Relaxed structures from a DFT study of atomic Cl adsorbed on Si-terminated NiSi2(111) precovered with 3.5 N(CH3)2 per nm²

They can include metastable forms and reference structures, such as a clean host or a free molecule. Learned potentials proposed many of the starting structures, and made any amorphous part.

A slab (C8ClH24N4Ni36Si72), relaxed in rev-vdW-DF2 with the first 54 atoms held:
145
Lattice="11.5344 0 0 -5.7672 9.9891 0 0 0 27.5" pbc="T T F"
Si 0 2.22 6
Si 3.845 2.22 6
Si 7.69 2.22 6
Si -1.922 5.55 6
Si 1.922 5.55 6
Si 5.767 5.55 6
Si -3.845 8.879 6
Si 0 8.879 6
Si 3.845 8.879 6
Ni 1.922 1.11 6.785
Ni 5.767 1.11 6.785
Ni 9.612 1.11 6.785
Ni 0 4.44 6.785
Ni 3.845 4.44 6.785
Ni 7.69 4.44 6.785
Ni -1.922 7.769 6.785
Ni 1.922 7.769 6.785
Ni 5.767 7.769 6.785
Si 0 0 7.57
Si 3.845 0 7.57
Si 7.69 0 7.57
Si -1.922 3.33 7.57
Si 1.922 3.33 7.57
Si 5.767 3.33 7.57
Si -3.845 6.659 7.57
Si 0 6.659 7.57
Si 3.845 6.659 7.57
Si 1.922 1.11 9.139
Si 5.767 1.11 9.139
Si 9.612 1.11 9.139
Si 0 4.44 9.139
Si 3.845 4.44 9.139
Si 7.69 4.44 9.139
Si -1.922 7.769 9.139
Si 1.922 7.769 9.139
Si 5.767 7.769 9.139
Ni 0 0 9.924
Ni 3.845 0 9.924
Ni 7.69 0 9.924
Ni -1.922 3.33 9.924
Ni 1.922 3.33 9.924
Ni 5.767 3.33 9.924
Ni -3.845 6.659 9.924
Ni 0 6.659 9.924
Ni 3.845 6.659 9.924
Si 0 2.22 10.709
Si 3.845 2.22 10.709
Si 7.69 2.22 10.709
Si -1.922 5.55 10.709
Si 1.922 5.55 10.709
Si 5.767 5.55 10.709
Si -3.845 8.879 10.709
Si 0 8.879 10.709
Si 3.845 8.879 10.709
Si -1.9 3.317 12.28
Si 1.955 3.313 12.292
Si 5.791 3.312 12.295
Si -3.827 6.64 12.29
Si 0.029 6.643 12.282
Si 3.872 6.639 12.294
Si -5.736 9.973 12.28
Si -1.887 9.972 12.281
Si 1.956 9.977 12.286
Ni 0.026 2.202 13.036
Ni 3.879 2.195 13.05
Ni 7.717 2.21 13.049
Ni -1.9 5.535 13.041
Ni 1.952 5.534 13.044
Ni -3.811 8.864 13.039
Ni 0.038 8.862 13.042
Ni 3.88 8.862 13.041
Ni 5.785 5.524 13.051
Si 0.027 4.422 13.842
Si -1.886 7.754 13.843
Si 1.953 1.099 13.856
Si 5.805 1.094 13.866
Si 9.638 1.092 13.85
Si 3.865 4.412 13.881
Si 7.714 4.429 13.872
Si 5.802 7.748 13.851
Si 1.965 7.753 13.865
Si 0.052 2.201 15.439
Si -3.775 8.854 15.447
Si 3.909 2.185 15.507
Si 7.738 2.203 15.49
Si -1.893 5.541 15.453
Si 1.963 5.495 15.496
Si 5.797 5.51 15.531
Si 3.901 8.847 15.472
Si 0.087 8.851 15.456
Ni 1.971 1.086 16.136
Ni 5.833 1.066 16.129
Ni 9.666 1.085 16.133
Ni 0.022 4.418 16.108
Ni 3.871 4.388 16.145
Ni 2.001 7.724 16.134
Ni 5.837 7.741 16.122
Ni -1.848 7.757 16.105
Ni 7.734 4.43 16.152
Si -1.881 3.308 16.895
Si 0.062 6.649 16.889
Si -5.718 9.956 16.856
Si -1.856 9.963 16.912
Si 1.918 3.261 17.049
Si 3.916 6.616 16.989
Si -3.799 6.66 17.022
Si 2.017 9.982 17.039
Si 5.845 3.308 17.051
N -3.562 6.82 18.746
H 4.072 2.067 18.821
N 5.856 3.19 18.781
N 1.633 3.268 18.769
H -2.025 5.368 18.81
H 0.078 9.072 18.824
N 2.01 9.923 18.776
H 1.564 5.379 18.863
H 1.638 1.179 19.038
H 9.626 0.892 19.081
H 7.744 4.049 19.072
Cl 4.092 6.652 19.127
H 6.515 8.311 19.057
C -2.408 6.221 19.392
C 4.75 2.595 19.505
C 1.38 4.5 19.494
H -1.579 6.951 19.501
C -4.112 7.913 19.53
C 0.956 9.208 19.475
C 8.875 0.324 19.647
C 1.393 2.096 19.589
H -3.375 8.737 19.639
C 6.872 3.739 19.657
H 0.329 4.542 19.845
H 1.298 8.21 19.814
H 0.331 2.041 19.904
H 4.166 3.363 20.046
H 3.598 9.427 20.093
H 5.13 1.861 20.241
H 6.492 4.617 20.214
H 7.193 2.974 20.39
H 2.043 4.579 20.376
H -2.68 5.86 20.401
H 0.631 9.781 20.363
H 8.5 0.962 20.47
H 2.01 2.133 20.508
H 7.158 7.556 20.541

A slab (C8ClH24N4Ni36Si72), relaxed in rev-vdW-DF2 with the first 54 atoms held:
145
Lattice="11.5344 0 0 -5.7672 9.9891 0 0 0 27.5" pbc="T T F"
Si 0 2.22 6
Si 3.845 2.22 6
Si 7.69 2.22 6
Si -1.922 5.55 6
Si 1.922 5.55 6
Si 5.767 5.55 6
Si -3.845 8.879 6
Si 0 8.879 6
Si 3.845 8.879 6
Ni 1.922 1.11 6.785
Ni 5.767 1.11 6.785
Ni 9.612 1.11 6.785
Ni 0 4.44 6.785
Ni 3.845 4.44 6.785
Ni 7.69 4.44 6.785
Ni -1.922 7.769 6.785
Ni 1.922 7.769 6.785
Ni 5.767 7.769 6.785
Si 0 0 7.57
Si 3.845 0 7.57
Si 7.69 0 7.57
Si -1.922 3.33 7.57
Si 1.922 3.33 7.57
Si 5.767 3.33 7.57
Si -3.845 6.659 7.57
Si 0 6.659 7.57
Si 3.845 6.659 7.57
Si 1.922 1.11 9.139
Si 5.767 1.11 9.139
Si 9.612 1.11 9.139
Si 0 4.44 9.139
Si 3.845 4.44 9.139
Si 7.69 4.44 9.139
Si -1.922 7.769 9.139
Si 1.922 7.769 9.139
Si 5.767 7.769 9.139
Ni 0 0 9.924
Ni 3.845 0 9.924
Ni 7.69 0 9.924
Ni -1.922 3.33 9.924
Ni 1.922 3.33 9.924
Ni 5.767 3.33 9.924
Ni -3.845 6.659 9.924
Ni 0 6.659 9.924
Ni 3.845 6.659 9.924
Si 0 2.22 10.709
Si 3.845 2.22 10.709
Si 7.69 2.22 10.709
Si -1.922 5.55 10.709
Si 1.922 5.55 10.709
Si 5.767 5.55 10.709
Si -3.845 8.879 10.709
Si 0 8.879 10.709
Si 3.845 8.879 10.709
Si -1.895 3.309 12.282
Si 1.944 3.314 12.288
Si 5.793 3.313 12.284
Si -3.82 6.647 12.291
Si 0.026 6.646 12.28
Si 3.878 6.641 12.293
Si -5.738 9.969 12.294
Si -1.9 9.977 12.281
Si 1.957 9.966 12.288
Ni 0.023 2.197 13.049
Ni 3.869 2.207 13.044
Ni 7.722 2.195 13.041
Ni -1.892 5.533 13.037
Ni 1.95 5.536 13.04
Ni 5.795 5.529 13.046
Ni -3.816 8.869 13.049
Ni 0.025 8.863 13.039
Ni 3.885 8.854 13.05
Si 5.793 1.095 13.843
Si 7.722 4.419 13.842
Si 1.946 1.097 13.865
Si 9.638 1.082 13.874
Si 0.03 4.42 13.852
Si 3.867 4.428 13.865
Si 5.808 7.748 13.883
Si -1.9 7.751 13.856
Si 1.951 7.759 13.851
Si -1.883 5.519 15.44
Si 0.033 8.867 15.447
Si 0.036 2.184 15.494
Si 3.87 2.223 15.457
Si 7.728 2.164 15.455
Si 1.97 5.529 15.474
Si 5.841 5.525 15.492
Si 3.914 8.837 15.53
Si -3.8 8.862 15.503
Ni 1.973 1.097 16.127
Ni 5.786 1.095 16.106
Ni 0.042 4.413 16.136
Ni 3.893 4.441 16.133
Ni 7.745 4.384 16.107
Ni -1.878 7.736 16.137
Ni 5.846 7.728 16.15
Ni 1.959 7.758 16.121
Ni 9.644 1.065 16.156
Si -1.884 3.295 16.9
Si 5.794 3.307 16.887
Si 0.048 6.64 16.861
Si -1.889 9.976 16.91
Si 1.929 3.33 17.035
Si -3.741 6.609 17.049
Si 3.89 6.657 16.992
Si 1.94 9.943 17.029
Si -5.741 9.983 17.056
N 0.119 0.059 18.787
N 7.437 0.084 18.75
H 3.702 2.115 18.814
H 7.945 2.135 18.815
N 1.986 3.347 18.772
N -3.614 6.361 18.77
H -3.77 9.092 18.835
H 6.11 5.273 18.854
H -1.787 7.373 19.043
H 9.947 1.24 19.073
H 0.218 4.444 19.084
Cl 3.739 6.796 19.129
H 1.097 8.068 19.059
C 7.391 1.382 19.397
H 6.349 1.746 19.507
C 3.137 2.798 19.468
C 6.966 5.535 19.488
C 0.994 9.052 19.534
C -4.577 9.398 19.515
C 1.09 4.086 19.647
C -2.47 6.711 19.591
H -0.086 9.283 19.647
C 10.653 0.643 19.66
H 3.823 3.597 19.813
H 7.442 4.594 19.832
H -1.908 5.806 19.899
H 6.594 8.498 20.046
H 1.6 4.958 20.098
H 4.321 9.851 20.204
H 1.618 0.105 20.261
H -0.395 1.302 20.404
H 7.841 1.323 20.406
H 2.808 2.221 20.352
H 6.573 6.068 20.374
H 0.734 3.433 20.467
H -2.8 7.228 20.513
H 1.439 8.996 20.544

A slab (C8ClH24N4Ni36Si72), relaxed in rev-vdW-DF2 with the first 54 atoms held:
145
Lattice="11.5344 0 0 -5.7672 9.9891 0 0 0 27.5" pbc="T T F"
Si 0 2.22 6
Si 3.845 2.22 6
Si 7.69 2.22 6
Si -1.922 5.55 6
Si 1.922 5.55 6
Si 5.767 5.55 6
Si -3.845 8.879 6
Si 0 8.879 6
Si 3.845 8.879 6
Ni 1.922 1.11 6.785
Ni 5.767 1.11 6.785
Ni 9.612 1.11 6.785
Ni 0 4.44 6.785
Ni 3.845 4.44 6.785
Ni 7.69 4.44 6.785
Ni -1.922 7.769 6.785
Ni 1.922 7.769 6.785
Ni 5.767 7.769 6.785
Si 0 0 7.57
Si 3.845 0 7.57
Si 7.69 0 7.57
Si -1.922 3.33 7.57
Si 1.922 3.33 7.57
Si 5.767 3.33 7.57
Si -3.845 6.659 7.57
Si 0 6.659 7.57
Si 3.845 6.659 7.57
Si 1.922 1.11 9.139
Si 5.767 1.11 9.139
Si 9.612 1.11 9.139
Si 0 4.44 9.139
Si 3.845 4.44 9.139
Si 7.69 4.44 9.139
Si -1.922 7.769 9.139
Si 1.922 7.769 9.139
Si 5.767 7.769 9.139
Ni 0 0 9.924
Ni 3.845 0 9.924
Ni 7.69 0 9.924
Ni -1.922 3.33 9.924
Ni 1.922 3.33 9.924
Ni 5.767 3.33 9.924
Ni -3.845 6.659 9.924
Ni 0 6.659 9.924
Ni 3.845 6.659 9.924
Si 0 2.22 10.709
Si 3.845 2.22 10.709
Si 7.69 2.22 10.709
Si -1.922 5.55 10.709
Si 1.922 5.55 10.709
Si 5.767 5.55 10.709
Si -3.845 8.879 10.709
Si 0 8.879 10.709
Si 3.845 8.879 10.709
Si -1.899 3.315 12.288
Si 1.95 3.313 12.284
Si 5.795 3.31 12.282
Si -3.817 6.646 12.28
Si 0.034 6.642 12.293
Si 3.87 6.648 12.291
Si -5.744 9.977 12.281
Si -1.887 9.966 12.288
Si 1.953 9.97 12.294
Ni 0.026 2.207 13.044
Ni 3.878 2.196 13.041
Ni 7.714 2.198 13.049
Ni -1.894 5.537 13.041
Ni 1.951 5.53 13.046
Ni 5.798 5.533 13.037
Ni -3.818 8.864 13.039
Ni 0.042 8.854 13.05
Ni 3.875 8.87 13.049
Si 1.95 1.096 13.843
Si 3.878 4.419 13.842
Si 5.794 1.083 13.873
Si 9.637 1.098 13.866
Si 0.024 4.429 13.865
Si 7.721 4.421 13.851
Si 1.964 7.749 13.884
Si -1.892 7.76 13.852
Si 5.791 7.752 13.856
Si 5.808 5.52 15.44
Si -3.809 8.868 15.447
Si 0.029 2.225 15.457
Si 3.885 2.165 15.455
Si 7.729 2.185 15.494
Si -1.873 5.53 15.475
Si 1.998 5.527 15.493
Si 0.071 8.838 15.529
Si 3.893 8.864 15.503
Ni 1.944 1.095 16.106
Ni 9.666 1.099 16.128
Ni 0.051 4.443 16.134
Ni 3.902 4.385 16.107
Ni 7.734 4.415 16.135
Ni 5.814 7.738 16.137
Ni -1.883 7.759 16.122
Ni 5.803 1.067 16.154
Ni 2.004 7.73 16.151
Si 1.952 3.308 16.887
Si 5.808 3.296 16.899
Si -3.794 6.641 16.861
Si -5.731 9.977 16.911
Si -1.914 3.332 17.035
Si 3.953 6.61 17.049
Si 0.049 6.659 16.992
Si -1.9 9.944 17.029
Si 1.95 9.983 17.056
N 3.605 0.085 18.752
N 7.81 0.064 18.786
H -0.147 2.112 18.82
H 4.107 2.138 18.815
N -1.857 3.352 18.773
N 4.083 6.363 18.77
H 3.911 9.075 18.834
H 2.277 5.267 18.857
H 5.907 7.383 19.041
H 6.121 1.268 19.072
H 7.911 4.452 19.082
Cl -0.095 6.797 19.13
H -2.734 8.069 19.062
C 3.556 1.384 19.397
H 2.513 1.745 19.508
C -0.705 2.804 19.469
C 3.131 5.537 19.491
C -2.837 9.053 19.537
C 3.111 9.398 19.514
C 8.785 4.098 19.645
C 5.226 6.719 19.59
C 6.824 0.668 19.659
H -3.917 9.284 19.651
H -0.014 3.603 19.804
H 3.611 4.6 19.841
H 5.792 5.816 19.899
H -2.237 4.974 20.086
H 2.74 8.507 20.055
H 0.486 9.887 20.214
H 9.319 0.107 20.251
H 4.006 1.326 20.406
H 7.322 1.328 20.394
H -1.034 2.238 20.361
H 2.735 6.074 20.373
H 8.433 3.453 20.472
H 4.894 7.235 20.512
H -2.39 8.998 20.547

A slab (C8H24N4Ni36Si72), relaxed in rev-vdW-DF2 with the first 54 atoms held:
144
Lattice="11.5344 0 0 -5.7672 9.9891 0 0 0 27.5" pbc="T T F"
Si 0 2.22 6
Si 3.845 2.22 6
Si 7.69 2.22 6
Si -1.922 5.55 6
Si 1.922 5.55 6
Si 5.767 5.55 6
Si -3.845 8.879 6
Si 0 8.879 6
Si 3.845 8.879 6
Ni 1.922 1.11 6.785
Ni 5.767 1.11 6.785
Ni 9.612 1.11 6.785
Ni 0 4.44 6.785
Ni 3.845 4.44 6.785
Ni 7.69 4.44 6.785
Ni -1.922 7.769 6.785
Ni 1.922 7.769 6.785
Ni 5.767 7.769 6.785
Si 0 0 7.57
Si 3.845 0 7.57
Si 7.69 0 7.57
Si -1.922 3.33 7.57
Si 1.922 3.33 7.57
Si 5.767 3.33 7.57
Si -3.845 6.659 7.57
Si 0 6.659 7.57
Si 3.845 6.659 7.57
Si 1.922 1.11 9.139
Si 5.767 1.11 9.139
Si 9.612 1.11 9.139
Si 0 4.44 9.139
Si 3.845 4.44 9.139
Si 7.69 4.44 9.139
Si -1.922 7.769 9.139
Si 1.922 7.769 9.139
Si 5.767 7.769 9.139
Ni 0 0 9.924
Ni 3.845 0 9.924
Ni 7.69 0 9.924
Ni -1.922 3.33 9.924
Ni 1.922 3.33 9.924
Ni 5.767 3.33 9.924
Ni -3.845 6.659 9.924
Ni 0 6.659 9.924
Ni 3.845 6.659 9.924
Si 0 2.22 10.709
Si 3.845 2.22 10.709
Si 7.69 2.22 10.709
Si -1.922 5.55 10.709
Si 1.922 5.55 10.709
Si 5.767 5.55 10.709
Si -3.845 8.879 10.709
Si 0 8.879 10.709
Si 3.845 8.879 10.709
Si -1.896 3.312 12.286
Si 1.951 3.314 12.279
Si 5.798 3.309 12.281
Si -3.818 6.644 12.278
Si 0.032 6.642 12.28
Si 3.874 6.648 12.285
Si -5.741 9.975 12.281
Si -1.891 9.967 12.285
Si 1.953 9.969 12.287
Ni 3.877 2.199 13.041
Ni -1.893 5.535 13.043
Ni 5.799 5.53 13.045
Ni -3.817 8.861 13.046
Ni 3.877 8.868 13.049
Ni 0.032 2.204 13.05
Ni 7.717 2.196 13.052
Ni 1.952 5.536 13.051
Ni 0.038 8.854 13.052
Si 3.876 4.417 13.842
Si 1.957 1.091 13.855
Si 5.795 1.082 13.864
Si 9.642 1.095 13.865
Si 0.027 4.423 13.854
Si 7.725 4.417 13.855
Si 5.792 7.749 13.858
Si -1.892 7.756 13.855
Si 1.966 7.756 13.882
Si 5.808 5.507 15.447
Si 0.052 2.204 15.464
Si 3.892 2.162 15.455
Si 7.735 2.181 15.493
Si -1.867 5.52 15.452
Si 1.985 5.532 15.463
Si 0.057 8.842 15.49
Si -3.809 8.852 15.451
Si 3.892 8.871 15.496
Ni 1.968 1.075 16.129
Ni 5.81 1.07 16.136
Ni 9.676 1.099 16.13
Ni 0.056 4.427 16.125
Ni 3.892 4.383 16.103
Ni 7.742 4.411 16.138
Ni -1.877 7.745 16.139
Ni 5.803 7.724 16.142
Ni 1.992 7.749 16.164
Si 1.963 3.299 16.891
Si 5.81 3.291 16.903
Si -3.801 6.637 16.854
Si 0.055 6.643 16.915
Si -5.728 9.961 16.922
Si -1.902 3.308 17.017
Si 3.902 6.613 17.005
Si -1.878 9.926 17.028
Si 1.935 9.98 17.056
N 3.93 6.332 18.733
N 7.796 0.092 18.791
H 3.886 2.11 18.814
N -1.784 3.379 18.763
N -1.959 9.988 18.77
H -0.288 1.891 18.866
H 1.833 6.26 18.94
H 3.662 8.743 18.9
H 6.241 1.487 19.026
H 6.014 6.522 18.971
H 8.267 4.844 19.061
H -1.949 7.908 19.088
C 3.576 1.263 19.446
C -0.65 2.764 19.433
C 2.742 5.895 19.442
H 0.197 3.473 19.547
C -2.362 4.457 19.549
H 2.679 4.787 19.499
H 5.35 4.956 19.528
C 5.151 6.048 19.462
C 3.112 9.455 19.527
C 7.052 1.033 19.607
C -2.152 8.838 19.637
H 2.505 1.404 19.698
H -1.647 5.298 19.681
H 9.592 0.222 19.908
H 7.712 1.843 19.977
H -3.19 8.793 20.026
H 4.158 1.306 20.384
H -0.947 2.421 20.441
H 2.711 8.898 20.395
H 6.615 0.515 20.483
H 2.752 6.29 20.474
H 5.075 6.442 20.492
H -1.467 8.893 20.503
H 8.901 4.086 20.554
